At the rev-vdW-DF2 level, ScGe$_{2}$SbSe$_{5}$ (P3m1, trigonal) shows a formation energy per atom of -0.65 eV per atom.
According to LDA, Sc$_{3}$RuIr$_{2}$P$_{3}$ (Amm2, orthorhombic) (+2% biaxial strain in the (010) plane) has a calculated band gap of 0.00 eV.
At the GGA-PBE level, a sheet of WTe2 (+4% uniaxial strain in its plane, at right angles to a shortest lattice vector, other dimensions held) (remark: doubtful) shows an energy relative to the unstrained structure of 19.70 meV/atom.
According to GGA-PBEsol, PdIn$_{3}$ (Immm, orthorhombic) has a density of states within about 0.2 eV of the Fermi energy of 0.408 states/eV per atom.
At the PBE+U level, LiBaVF$_{6}$ (P-31c, trigonal) shows a formation energy per atom of -3.59 eV per atom.
According to GGA-PBEsol, ordered Mg$_{0.25}$Zn$_{0.75}$O (Pmm2, orthorhombic) (-3% biaxial strain in the (001) plane) (remark: doubtful) has a static dielectric constant κ of 8.6.
At the PET-MAD-S 1.6 (machine-learned potential) level, RuNiSnSi (Pmn2$_{1}$, orthorhombic) (+1.6% biaxial strain in the (100) plane) shows a volume of 15.8 Å3/atom.
According to HSE06+D3(BJ), MgZn$_{5}$S$_{6}$ (P3m1, trigonal) has a calculated direct band gap of 3.525 eV.
According to PBE+D3(BJ), SnPbO2 (P4mm) (-3% biaxial strain in the (001) plane) (remark: without LO-TO splitting) has a top zone-centre optical mode of 481 cm⁻¹.
At the GGA-PBEsol level, Ru$_{3}$Rh (R-3m, rhombohedral) shows a density of states within about 0.2 eV of the Fermi energy of 1.038 states/eV per atom, a mean Fermi speed of 5.719 10⁵ m/s, an intraband plasma frequency ω$_{p}$ (isotropic average) of 9.153 eV, an in-plane Drude plasma frequency of 9.672 eV, a free-carrier plasma energy in the c direction of 8.015 eV and a ρ$_{0λ}$ averaged over transport directions of 4.089 10⁻¹⁶ Ω m².
According to LAK, FeCo$_{2}$Si (Fm-3m, cubic) (remark: doubtful) has a density of states within about 0.2 eV of the Fermi energy of 0.146 states/eV per atom and a spin polarization near E$_{F}$ of 89.98 %.
At the r²SCAN level, ordered Al$_{0.75}$In$_{0.25}$N (I4/mmm, tetragonal) (-1.2% uniaxial strain along [001]) shows a volume of 9.5 Å3/atom.